Calculated properties

zincblende tin carbide(110) surface, H-terminated 5.3 Å slab
functional: PBE+D3(BJ)
electron affinity χ: 2.32 eV

rhombohedral lanthanum oxyfluoride(0001) surface (#166), film 13.4 angstroms in thickness
functional: PW91
electron affinity χ: 1.58 eV

cadmium chloride (#166), 2D sheet, 1 monolayer
functional: LDA
electron affinity χ: 4.47 eV

HfPtS2Se2 (Imm2), (110) surface, 5.3 Å film
functional: HSE06+D3(BJ)-ATM
electron affinity χ: 5.21 eV

Zn$_2$SSe(11$\bar{2}$0) surface (#160), film 3.9 angstroms in thickness
functional: HSE06@PBE
electron affinity χ: 2.97 eV

Sn$_3$SSe$_5$, 2D sheet
functional: r2SCAN+SOC
remark: doubtful
electron affinity χ: 5.26 eV

scandium(III) telluride (#166), 2D sheet, layer count 3
functional: PBE+D2
electron affinity χ: 4.88 eV

LiAgF$_4$(001) surface (#14), film 12.1 angstroms in thickness
functional: HSE06@PBE
electron affinity χ: 7.53 eV

HZO(010) surface (#11), film 7.1 angstroms in thickness
functional: r²SCAN
electron affinity χ: 2.04 eV

BiSbSe$_2$Te (#160), 2D sheet, layer count 3
functional: PBE+D3(BJ)
electron affinity χ: 4.75 eV

zirconium titanate(010) surface (#18), film 5.1 angstroms in thickness
functional: GGA-PBEsol
electron affinity χ: 3.72 eV

zinc-blende GaAs (F-43m), (110) surface, 10.0 Å film
functional: HSE
electron affinity χ: 3.96 eV
experiment: electron affinity 4.07 eV (single crystal, (110) face, photoelectric threshold minus gap)

Mg4I3Br5, sheet
functional: LDA
electron affinity χ: 2.70 eV

NaSbSSe(11$\bar{2}$0) surface (#160), film 4.1 angstroms in thickness
functional: HSE06@PBE
electron affinity χ: 2.65 eV

Sn$_2$S$_3$Se (#12), 2D sheet, layer count 2
functional: LDA
electron affinity χ: 5.42 eV

LiO$_4$I (#88), 2D sheet, 1 monolayer
functional: r2SCAN+D4
electron affinity χ: 5.83 eV

alpha-cristobalite GeO2 (P41212), (001) surface, 7.2 Å film
functional: rSCAN
electron affinity χ: 5.62 eV

Sc3Ga2N5 (I4/mmm), (110) surface, 6.6 Å film
functional: GGA-PBEsol
electron affinity χ: 3.15 eV

4H-SnS2 (P63mc), sheet, 3 layers
functional: PBE+D3
electron affinity χ: 5.50 eV
experiment: SnS2 (P-3m1): electron affinity 4.16 eV (single crystal, 300 K, slight surface contamination, possible band bending, XPS and IPES)

PbCdTe$_2$ (#160), 2D sheet, layer count 3
functional: PBE+D3(BJ)
remark: doubtful
electron affinity χ: 4.16 eV

corundum-type indium oxide(0001) surface (#167), film 7.3 angstroms in thickness
functional: PBE+D3
electron affinity χ: 5.29 eV
experiment: In2O3 (Ia-3): electron affinity 4.5 eV

Zn3SSeTe (010) (#8), 8.2 Å film
functional: LDA
electron affinity χ: 4.02 eV

Ba2OS (P3m1), (11-20) surface, 4.6 Å film
functional: LDA
electron affinity χ: 1.95 eV

CsYHgSe3 (Cmcm), (110) surface, 8.1 Å film
functional: GGA-PBEsol
electron affinity χ: 3.07 eV